Calculated properties

HSE run on Cd4 Sb2 Se1 [I4/mmm, no. 139] finished: heat of formation = 0.1 eV atom⁻¹
HSE run on Ti3VC3 [Cmcm] finished: heat of formation = -0.9 eV atom⁻¹
DFT-LDA run on Ga2 Ir3 Ti5 [P3m1, no. 156] (remark: doubtful: it includes the strain energy of another functional's geometry) finished: heat of formation = -0.4 eV atom⁻¹
mBEEF run on CsBaP [P4/nmm] finished: heat of formation = -0.8 eV atom⁻¹
HSE run on Mo3 Ta1 Ti2 [I4/mmm, no. 139] finished: heat of formation = 0.0 eV atom⁻¹
r2SCAN-L run on Co7Al2 [P-3m1], spins ferromagnetic (remark: doubtful: it includes the strain energy of another functional's geometry) finished: heat of formation = -0.2 eV atom⁻¹
PET-OMat-S (machine-learned potential) run on Pd1 Se1 [P6_3mc, no. 186] (remark: doubtful: it includes the strain energy of another functional's geometry) finished: heat of formation = -0.1 eV atom⁻¹
GGA-PBEsol run on Ta3Ti2W3 [Immm] finished: heat of formation = 0.0 eV atom⁻¹
DFT-LDA run on Al2 Ge1 O6 Zn1 [P-6m2, no. 187] finished: heat of formation = -2.3 eV atom⁻¹
WC run on As1 Na1 Rh1 [P2_13, no. 198] finished: heat of formation = -0.2 eV atom⁻¹
GGA-PBEsol run on Ge3 Si1 Sn4 [Pmm2, no. 25] finished: heat of formation = 0.1 eV atom⁻¹
r²SCAN run on Fe3 Mn1 Ni1 Pt1 [Pmm2, no. 25] (remark: doubtful) finished: heat of formation = -0.1 eV atom⁻¹
AM05 run on Ni1 Sn2 U2 Zn1 [P-6m2, no. 187] (remark: doubtful: it includes the strain energy of another functional's geometry) finished: heat of formation = 0.0 eV atom⁻¹
PET-OMat-S (machine-learned potential) run on Ga2 Hf6 Pd1 [P-62m, no. 189] finished: heat of formation = -0.4 eV atom⁻¹
SevenNet-0 (machine-learned potential) run on F3 Pu1 [P6_3/m, no. 176] finished: heat of formation = -3.6 eV atom⁻¹; vs measured: F3 Pu1 (P-3c1): formation enthalpy -371 kcal/mol (298 K)
vdW-DF-cx run on BaVI4 [P2/m] finished: heat of formation = -1.6 eV atom⁻¹
GGA-PBEsol run on La4PtSeS2 [Imma], Imma order with 46% unlike pairs finished: heat of formation = -1.8 eV atom⁻¹
vdW-DF2 run on Al4 N3 P1 [Amm2, no. 38] finished: heat of formation = -1.1 eV atom⁻¹
GGA-PBEsol run on Rb2HgF6 [Fm-3m] finished: heat of formation = -1.8 eV atom⁻¹
DFT-LDA run on Co2 Ge1 [Pnma, no. 62], spins ferromagnetic (remark: doubtful: it includes the strain energy of another functional's geometry) finished: heat of formation = -0.3 eV atom⁻¹
PET-MAD-S 1.6 (machine-learned potential) run on Ba2 Br1 I3 [P-3m1, no. 164] finished: heat of formation = -2.2 eV atom⁻¹
PET-OMat-S (machine-learned potential) run on Au1 Cu3 Sr4 [Pmm2, no. 25] finished: heat of formation = -0.3 eV atom⁻¹
DFT-LDA run on Al2 Cu1 Ni1 [Imm2, no. 44] finished: heat of formation = -0.3 eV atom⁻¹
r²SCAN run on Cd1 Ga2 O6 Si1 [R3, no. 146] finished: heat of formation = -2.0 eV atom⁻¹
MACE-MPA-0 (machine-learned potential) run on Ge2 Pd1 Pt1 Zr2 [Pmc2_1, no. 26] finished: heat of formation = -1.0 eV atom⁻¹
HSE run on Cu3 Ga2 Ni3 [Pmmm, no. 47] finished: heat of formation = -0.2 eV atom⁻¹
MACE-MPA-0 (machine-learned potential) run on Au2 Co1 Ir1 Sc4 [R-3m, no. 166] finished: heat of formation = -0.7 eV atom⁻¹
PET-OMAD-S (machine-learned potential) run on Cu2GeTe3 [Imm2] finished: heat of formation = 0.0 eV atom⁻¹; vs measured: Cu2GeTe3 (phase not stated): formation enthalpy -92 kJ/mol, or -0.159 eV/atom (298 K, EMF)
RPA@r2SCAN run on Ni5In2Pb [I4/mmm] finished: heat of formation = 0.1 eV atom⁻¹
HSE run on F1 Sc1 Se1 [P6_3mc, no. 186] finished: heat of formation = -2.8 eV atom⁻¹
HSE run on Cd1 Mg3 S6 Zn2 [Cm, no. 8] finished: heat of formation = -1.2 eV atom⁻¹
PET-OMat-S (machine-learned potential) run on Cr1 Ge1 V6 [P3, no. 143] finished: heat of formation = -0.2 eV atom⁻¹